DFT results

- TaGeSb (space group P4/nmm): the RPA on formation and cohesion (on r2SCAN's orbitals) formation energy from exact exchange plus RPA correlation (EXX+RPA) -0.28 eV atom⁻¹, RPA atomization energy per atom 5.17 eV atom⁻¹
- zinc-blende GeC: the RPA on formation and cohesion (on r2SCAN's orbitals) formation energy from exact exchange plus RPA correlation (EXX+RPA) 0.25 eV atom⁻¹, RPA atomization energy per atom 5.23 eV atom⁻¹
- β-NaFeO2-type ZnGeN2: the RPA on formation and cohesion (on r2SCAN's orbitals) formation energy from exact exchange plus RPA correlation (EXX+RPA) -0.33 eV atom⁻¹, RPA atomization energy per atom 3.96 eV atom⁻¹